Simulation summary

Crystal & Symmetry & System & Theory & Remark & Result \\
\hline
Hf$_{3}$Ti$_{2}$MoN$_{6}$ & Pm, No. 6 & Cl-for-N substitution (ClN) (next to 1 Hf, 2 Mo and 3 Ti), with 8.33% chlorine & AM05 & - & density of states N(E) averaged over approximately E$_{F}$ ± 0.4 eV 0.333 states/eV per atom \\
NbMoS$_{2}$Se$_{2}$ & P$\bar{6}$m2, No. 187 & Sb-for-Nb substitution (SbNb), substituted fraction x = 1/4 & GFN1-xTB (tight binding) & - & density of states N(E) averaged over approximately E$_{F}$ ± 0.4 eV 0.462 states/eV per atom \\
NbWSSe$_{3}$ & P3m1, No. 156 & Mo-for-W substitution (MoW), substituted fraction x = 1/4 & GFN1-xTB (tight binding) & doubtful: it relaxed to a cell whose proportions differ from the given one's by over 8% & density of states N(E) averaged over approximately E$_{F}$ ± 0.4 eV 0.548 states/eV per atom \\
IrAl$_{3}$ & P6$_{3}$/mmc, No. 194 & Zn-for-Al substitution (ZnAl) (3-fold site), with 16.7% zinc & PW91 & - & density of states N(E) averaged over approximately E$_{F}$ ± 0.4 eV 0.162 states/eV per atom \\
Co3In2S2 & R-3m & neutral In-on-Co antisite, 28-atom cell & PBEsol & - & density of states N(E) averaged over approximately E$_{F}$ ± 0.4 eV 0.548 states/eV per atom \\
costibite CoSbS & - & neutral S on the Co site (SCo), 24-atom supercell & PBEsol & - & density of states N(E) averaged over approximately E$_{F}$ ± 0.4 eV 0.304 states/eV per atom \\
Hf$_{3}$Zr$_{4}$Sn & Pmm2, No. 25 & - & PBE & - & density of states N(E) averaged over approximately E$_{F}$ ± 0.4 eV 1.042 states/eV per atom \\
Ba$_{2}$FeNbO$_{6}$ & P4/mmm, No. 123 & neutral Ar in an interstitial position (Ar$_{\mathrm{i}}$), 30-atom supercell & PBEsol & not the ground state & density of states N(E) averaged over approximately E$_{F}$ ± 0.4 eV 0.213 states/eV per atom; spin polarization P close to the Fermi level -46.15 %; total spin magnetic moment of the cell 11.64 μB; maximum site-projected spin moment 3.269 μB \\
ZrNb$_{2}$CN$_{2}$ & C2/m, No. 12 & - & LDA & - & density of states N(E) averaged over approximately E$_{F}$ ± 0.4 eV 0.379 states/eV per atom \\
Ti3Ta2Si3 & Ama2 & neutral Si vacancy (site 3 of 3), 32-atom cell & LDA & doubtful: the average over energy may be far from the value at the Fermi level itself, and can even change the other way & density of states N(E) averaged over approximately E$_{F}$ ± 0.4 eV 0.788 states/eV per atom \\
InAlBAs3 & P3m1 & neutral As-on-Al antisite, 24-atom cell & PBE & - & density of states N(E) averaged over approximately E$_{F}$ ± 0.4 eV 0.172 states/eV per atom \\
rock-salt ZrN & Fm-3m & neutral O interstitial, 32-atom cell & LDA & - & density of states N(E) averaged over approximately E$_{F}$ ± 0.4 eV 0.321 states/eV per atom \\
NiCuAl$_{3}$ & P3m1, No. 156 & - & PBE & - & density of states N(E) averaged over approximately E$_{F}$ ± 0.4 eV 0.210 states/eV per atom \\
FeB$_{4}$ & Pnnm, No. 58 & C-for-B substitution (CB) (7-fold site), with 12.5% carbon & SCAN & - & density of states N(E) averaged over approximately E$_{F}$ ± 0.4 eV 0.399 states/eV per atom \\
NaTl-type LiCd & Fd-3m & Hg substituting for Cd, 6.25% Hg & PBEsol & - & density of states N(E) averaged over approximately E$_{F}$ ± 0.4 eV 0.330 states/eV per atom \\
AgZn$_{2}$ & P6$_{3}$/mmc, No. 194 & Ga-for-Zn substitution (GaZn) (6-fold site), with 4.17% gallium & r2SCAN & doubtful: the k-mesh, or the interpolation on it, may be too coarse & density of states N(E) averaged over approximately E$_{F}$ ± 0.4 eV 0.188 states/eV per atom \\
Sn2Si3C4Ge & Cm & neutral Sn-on-Si antisite (next to 3 C), 30-atom cell & TPSS & - & density of states N(E) averaged over approximately E$_{F}$ ± 0.4 eV 0.115 states/eV per atom \\
SnGeSi & P3m1, No. 156 & - & r2SCAN & - & density of states N(E) averaged over approximately E$_{F}$ ± 0.4 eV 0.045 states/eV per atom \\
NbMoB$_{4}$ & Pmmm, No. 47 & - & PBEsol & - & density of states N(E) averaged over approximately E$_{F}$ ± 0.4 eV 0.408 states/eV per atom \\
lautite (CuAsS) & - & - & PBE+D3(BJ) & - & density of states N(E) averaged over approximately E$_{F}$ ± 0.4 eV 0.106 states/eV per atom \\
HfZrS$_{2}$Te$_{2}$ & Pm, No. 6 & - & r²SCAN+D3(BJ) & - & density of states N(E) averaged over approximately E$_{F}$ ± 0.4 eV 0.129 states/eV per atom \\
TaMoS$_{4}$ & P$\bar{6}$m2, No. 187 & N-for-S substitution (NS) (next to 3 Ta), substituted fraction x = 1/16 & PBE+D3(BJ) & - & density of states N(E) averaged over approximately E$_{F}$ ± 0.4 eV 0.326 states/eV per atom \\
In$_{2}$SbBi & P4mm, No. 99 & Ge-for-Bi substitution (GeBi), substituted fraction x = 1/8 & PBE+D3(BJ) & doubtful & density of states N(E) averaged over approximately E$_{F}$ ± 0.4 eV 0.341 states/eV per atom \\
AgAu & P4/mmm, No. 123 & - & PBEsol & - & density of states N(E) averaged over approximately E$_{F}$ ± 0.4 eV 0.262 states/eV per atom; Hill shear modulus 34.97 GPa; E$_{VRH}$ 97.22 GPa; highest zone-center phonon frequency of the computed cell 169.6 1/cm; mixing energy relative to Ag and Au in the Fm$\bar{3}$m structure -62.06 meV atom⁻¹; Poisson's ratio ν$_{H}$ in the Hill approximation 0.390 \\
MoTaS$_{3}$Se & P3m1, No. 156 & I-for-Se substitution (ISe), substituted fraction x = 1/4 & LDA & - & density of states N(E) averaged over approximately E$_{F}$ ± 0.4 eV 0.347 states/eV per atom \\
Be$_{4}$CuCd & F$\bar{4}$3m, No. 216 & - & WC & doubtful & density of states N(E) averaged over approximately E$_{F}$ ± 0.4 eV 0.146 states/eV per atom \\
Sr2Co2O5 & P4/mmm & - & PBE & doubtful & density of states N(E) averaged over approximately E$_{F}$ ± 0.4 eV 0.556 states/eV per atom; spin polarization P close to the Fermi level -83.07 % \\
Heusler TiFe$_{2}$Sn & - & neutral Sn on the Ti site (SnTi), 32-atom supercell & r2SCAN & - & density of states N(E) averaged over approximately E$_{F}$ ± 0.4 eV 0.319 states/eV per atom \\
MoN & P63/mmc & neutral Mo vacancy (site 1 of 2), under -0.8% of biaxial strain in the (0001) plane, 32-atom cell & optB88-vdW & - & density of states N(E) averaged over approximately E$_{F}$ ± 0.4 eV 0.376 states/eV per atom \\
Ta$_{2}$Te$_{2}$SeS & P3m1, No. 156 & - & LDA & - & density of states N(E) averaged over approximately E$_{F}$ ± 0.4 eV 0.562 states/eV per atom \\
Cu3Pt & Pm-3m & - & PBE & - & density of states N(E) averaged over approximately E$_{F}$ ± 0.4 eV 0.407 states/eV per atom \\
TiNbO$_{4}$ & Cm, No. 8 & - & revPBE+U & doubtful & density of states N(E) averaged over approximately E$_{F}$ ± 0.4 eV 0.359 states/eV per atom \\